At the PET-OMat-S+D3(BJ) (machine-learned potential) level, ordered Cd0.5Zn0.5Cl2 [C2/m, No. 12] shows a wavenumber of the lowest-lying optical phonon at the Brillouin zone centre (negative if imaginary) of 55.31 cm⁻¹.
According to EAM (force field), intermetallic Fe3PtNi2 [Cmmm, No. 65] has a wavenumber of the lowest-lying optical phonon at the Brillouin zone centre (negative if imaginary) of 124.5 cm⁻¹.
According to PET-MAD-S 1.6 (machine-learned potential), Zn3STe2 [Cm, No. 8] has a wavenumber of the lowest-lying optical phonon at the Brillouin zone centre (negative if imaginary) of 50.55 cm⁻¹.
At the PET-OMAD-S (machine-learned potential) level, Ge3SSeTe [Cm, No. 8] shows a wavenumber of the lowest-lying optical phonon at the Brillouin zone centre (negative if imaginary) of 66.58 cm⁻¹.
According to PET-MAD-S 1.6 (machine-learned potential), intermetallic HfZrCu [I4mm, No. 107] has a wavenumber of the lowest-lying optical phonon at the Brillouin zone centre (negative if imaginary) of 137.5 cm⁻¹.
According to SevenNet-l3i5 (machine-learned potential), ordered Zr0.4Ti0.6N [C2/m, No. 12] has a wavenumber of the lowest-lying optical phonon at the Brillouin zone centre (negative if imaginary) of 146.3 cm⁻¹.
According to PET-OMAD-S (machine-learned potential), Ti3CN2 [P-3m1] has a wavenumber of the lowest-lying optical phonon at the Brillouin zone centre (negative if imaginary) of 189.6 cm⁻¹.
At the PET-MAD-S 1.6 (machine-learned potential) level, intermetallic AgCuAl2 [Imm2, No. 44] shows a wavenumber of the lowest-lying optical phonon at the Brillouin zone centre (negative if imaginary) of 93.32 cm⁻¹.
According to PET-OMAD-S (machine-learned potential), lead cadmium telluride (PbCdTe2) [R-3m, No. 166] has a wavenumber of the lowest-lying optical phonon at the Brillouin zone centre (negative if imaginary) of 56.29 cm⁻¹.
According to PBE, ordered PbSe0.2Te0.8 [C2/m, No. 12] has a wavenumber of the lowest-lying optical phonon at the Brillouin zone centre (negative if imaginary) of 21.64 cm⁻¹.
At the MACE-MPA-0 (machine-learned potential) level, intermetallic Fe3CoPtNi [Amm2, No. 38] shows a wavenumber of the lowest-lying optical phonon at the Brillouin zone centre (negative if imaginary) of 119.7 cm⁻¹.
According to MACE-MPA-0 (machine-learned potential), PtBi2 (platinum dibismuthide) [I4/mmm, No. 139] has a wavenumber of the lowest-lying optical phonon at the Brillouin zone centre (negative if imaginary) of 32.74 cm⁻¹.
At the PBEsol level, aluminum vanadium carbide (AlVC2) [R3m, No. 160] shows a wavenumber of the lowest-lying optical phonon at the Brillouin zone centre (negative if imaginary) of 204.3 cm⁻¹.
According to SevenNet-0 (machine-learned potential), ScAlO3 (scandium aluminate) [R3c, No. 161] has a wavenumber of the lowest-lying optical phonon at the Brillouin zone centre (negative if imaginary) of 227.4 cm⁻¹.
At the PET-OMat-S (machine-learned potential) level, tungsten molybdenum aluminum nitride (WMo2AlN4) [Cm, No. 8] shows a wavenumber of the lowest-lying optical phonon at the Brillouin zone centre (negative if imaginary) of 98.43 cm⁻¹.
At the PET-OMat-S+D3(BJ) (machine-learned potential) level, scandium indium gallium nitride (ScInGaN3) [P3m1, No. 156] shows a wavenumber of the lowest-lying optical phonon at the Brillouin zone centre (negative if imaginary) of 108.7 cm⁻¹.